- isolated Mo adatom on graphene under 3% biaxial tensile strain: transition-state theory on r²SCAN+rVV10 (remark: this method missed its lab check on barriers; functionals disagree on its spin; the prefactor is assumed, and may be tenfold off; only a scale, as the barrier is under 3 kT) hopping rate per path in the easiest direction at 25 °C 5.1e+12 s⁻¹, hopping rate per path in the easiest direction at 100 °C 6.7e+12 s⁻¹, hopping rate per path in the easiest direction at 250 °C 9.8e+12 s⁻¹, hopping rate per path in the easiest direction at 400 °C 1.3e+13 s⁻¹